Simulation summary

monoclinic PtSiU (C2/m) by r2SCAN → γ (most stable face and termination) 1.21 J m-2, work function Φ for the most stable facet and termination 3.17 eV
orthorhombic Au5Sn3Sr2 (Ibam) by r2SCAN → γ (most stable face and termination) 0.60 J m-2, work function Φ for the most stable facet and termination 3.92 eV
trigonal As4GeSe4 (P-3m1) by r²SCAN+rVV10 → γ (most stable face and termination) 0.27 J m-2
monoclinic As3Sc8Se4 (C2/m) by r2SCAN → γ (most stable face and termination) 0.49 J m-2, work function Φ for the most stable facet and termination 3.26 eV
monoclinic HgSbSr (C2/m) by r²SCAN+rVV10 → γ (most stable face and termination) 0.54 J m-2, work function Φ for the most stable facet and termination 3.21 eV
rhombohedral C2Sc4Se (R-3m) by r2SCAN → γ (most stable face and termination) 1.00 J m-2, work function Φ for the most stable facet and termination 3.77 eV
trigonal Co3Fe2Ge (P-3m1) by r2SCAN → γ (most stable face and termination) 1.54 J m-2, work function Φ for the most stable facet and termination 4.56 eV
cubic BN3Zr4 (Pm-3m) by r2SCAN → γ (most stable face and termination) 1.54 J m-2, work function Φ for the most stable facet and termination 2.26 eV
LaMn2Ge2 (I4/mmm) by r2SCAN → γ (most stable face and termination) 0.92 J m-2, work function Φ for the most stable facet and termination 3.98 eV
La2Pd2In (P4/mbm) by r²SCAN+rVV10 → γ (most stable face and termination) 1.04 J m-2, work function Φ for the most stable facet and termination 2.87 eV
Y2B3C2 (Cmmm) by LDA → γ (most stable face and termination) 1.50 J m-2
tetragonal MoPdTi2 (P4/mmm) by r²SCAN+rVV10 → γ (most stable face and termination) 2.19 J m-2
hexagonal Al3FeSi2Y3 (P-62m) by r2SCAN → γ (most stable face and termination) 1.25 J m-2
Fe13Co3 (P4/mmm) by r2SCAN → γ (most stable face and termination) 2.55 J m-2, work function Φ for the most stable facet and termination 4.93 eV
Cu7Si (Fm-3m) by r2SCAN → γ (most stable face and termination) 1.26 J m-2, work function Φ for the most stable facet and termination 4.85 eV
Sc2RhGa (P4/mmm) by r2SCAN → γ (most stable face and termination) 1.36 J m-2, work function Φ for the most stable facet and termination 3.79 eV
monoclinic Sc3Se2Te2 (C2/m) by r2SCAN → γ (most stable face and termination) 0.34 J m-2, work function Φ for the most stable facet and termination 4.33 eV
orthorhombic Bi2TeZr3 (Cmcm) by r²SCAN+rVV10 → γ (most stable face and termination) 0.74 J m-2
hexagonal RuScSi (P-62m) by r²SCAN+rVV10 → γ (most stable face and termination) 2.16 J m-2, work function Φ for the most stable facet and termination 2.86 eV
orthorhombic AsSc5Se4 (Immm) by r2SCAN → γ (most stable face and termination) 0.53 J m-2, work function Φ for the most stable facet and termination 3.15 eV
rhombohedral COSc2 (R-3m) by PBEsol → γ (most stable face and termination) 1.29 J m-2, work function Φ for the most stable facet and termination 3.33 eV
monoclinic AsCuTe (C2/m) by r²SCAN+rVV10 → γ (most stable face and termination) 0.19 J m-2, work function Φ for the most stable facet and termination 4.20 eV
tetragonal AsSe2SiZr2 (P-4m2) by r2SCAN → γ (most stable face and termination) 0.07 J m-2, work function Φ for the most stable facet and termination 4.62 eV
hexagonal Bi2RuZr6 (P-62m) by r2SCAN → γ (most stable face and termination) 0.96 J m-2, work function Φ for the most stable facet and termination 3.94 eV
cubic La3OSn (Pm-3m) by r²SCAN+rVV10 → γ (most stable face and termination) 0.88 J m-2, work function Φ for the most stable facet and termination 2.84 eV
Hf4NiIr (I422) by r2SCAN → γ (most stable face and termination) 1.99 J m-2, work function Φ for the most stable facet and termination 3.37 eV
Sc5GaS4 (I4/m) by r2SCAN → γ (most stable face and termination) 0.72 J m-2, work function Φ for the most stable facet and termination 3.22 eV
monoclinic As4Zr7 (C2/m) by r2SCAN → γ (most stable face and termination) 1.48 J m-2
NbTe4 (P4/ncc) by r²SCAN+rVV10 → γ (most stable face and termination) 0.28 J m-2, work function Φ for the most stable facet and termination 4.67 eV
half-Heusler RuSbZr by r²SCAN+rVV10 → γ (most stable face and termination) 0.75 J m-2, work function Φ for the most stable facet and termination 4.13 eV
monoclinic HfN6Ti5 (C2/m) by r2SCAN → γ (most stable face and termination) 1.50 J m-2, work function Φ for the most stable facet and termination 2.59 eV
orthorhombic GeHfRh (Pnma) by r2SCAN → γ (most stable face and termination) 1.77 J m-2, work function Φ for the most stable facet and termination 4.63 eV